Simulation summary

According to HSEsol, TiZn2Si in P4/mmm ((001) plane strained biaxially by +2%) has a volume of 14.2 Å³/atom.

According to MACE-MPA-0 (machine-learned potential), Nb2CrFe in Fm-3m has a volume of 14.6 Å³/atom.

According to vdW-DF3-opt2, Ga2Al2AsSb3 in P3m1 has a volume of 27.9 Å³/atom.

At the SCAN+rVV10 level, MgY3O in Pm-3m shows a volume of 22.3 Å³/atom.